Simulation summary

Formula, Space group, Method, Binding energy averaged over all Cu atoms in the crystal [eV per atom], "Volume expansion on Cu insertion, relative to the empty host [%]", ΔE vs. competing phases (all Cu extracted) [meV atom⁻¹], Energy above the convex hull with all copper removed [meV atom⁻¹], Average binding energy per Cu atom [eV]
CuCrP2Se6 (copper chromium selenophosphate), C2, r2SCAN+rVV10, 0.83, 1.0, 21, 21, 0.83